substitutional Sn on an In site with added H near the amorphous HfO2/amorphous In2O3 interface, a-In2O3 side of interface 1, d = 3.0 Å | r2SCAN (remark: one site in one model; one charge is only metastable; the glass itself may hold the carrier; the same calculation in HSE06 missed its lab check) | trap energy ET − EV for the +3/+2 transition, with respect to the a-In2O3 valence band -0.36 eV